Calculated properties

When ScTaPd6 (No. 65) is calculated with PET-OMat-S (machine-learned potential), the formation energy per atom is -0.69 eV/atom.
When SrPd5Ge2 (Immm) is calculated with WC (remark: doubtful: it includes the strain energy of another functional's geometry), the formation energy per atom is -0.62 eV/atom.
We ran r2SCAN+rVV10 on TaV2C2 (No. 166) (remark: doubtful: it includes the strain energy of another functional's geometry) and found that its formation energy per atom is -0.63 eV/atom.
When ordered WSi1.5Ge0.5 (No. 38) is calculated with PET-OMAD-S (machine-learned potential), the formation energy per atom is -0.32 eV/atom.
When Hf4SnS9Se (No. 156) is calculated with r2SCAN+D3(BJ), the formation energy per atom is -1.60 eV/atom.
When Mn2Pt3Al (No. 99) is calculated with PET-OMat-S (machine-learned potential), the formation energy per atom is -0.45 eV/atom.
When ordered Hf0.5Ti2.5GaO (No. 38) is calculated with vdW-DF-cx (remark: doubtful: it includes the strain energy of another functional's geometry), the formation energy per atom is -1.45 eV/atom.
We ran LDA on Pb2Sb2Te3S2 (No. 8) (remark: doubtful: it includes the strain energy of another functional's geometry) and found that its formation energy per atom is -0.19 eV/atom.
We ran SCAN on Ta2MoTe6 (No. 12) (remark: doubtful: it includes the strain energy of another functional's geometry) and found that its formation energy per atom is -0.30 eV/atom.
When MnFe3 (No. 51) is calculated with MACE-MPA-0 (machine-learned potential), the formation energy per atom is 0.05 eV/atom.
When BaAg2Sn3 (No. 191) is calculated with r2SCAN+SOC, the formation energy per atom is -0.28 eV/atom.
We ran MACE-MPA-0 (machine-learned potential) on LaYAl2O6 (No. 51) (Pmma order with 67% unlike pairs) and found that its formation energy per atom is -3.44 eV/atom.
We ran LDA on ordered GaSe0.75S0.25 (No. 8) (Cm order with 44% unlike pairs) (remark: doubtful: it includes the strain energy of another functional's geometry) and found that its formation energy per atom is -0.61 eV/atom.
When ordered Mg0.25Hg0.25Zn0.375Cd0.125S (No. 6) is calculated with PET-OMAD-S (machine-learned potential), the formation energy per atom is -0.77 eV/atom.
We ran PET-MAD-S 1.6+D3(BJ) (machine-learned potential) on strontium hexafluoroplumbate(IV) (No. 148) and found that its formation energy per atom is -2.97 eV/atom.
When Rh5Co (No. 164) is calculated with r2SCAN (remark: doubtful: it includes the strain energy of another functional's geometry), the formation energy per atom is 0.03 eV/atom.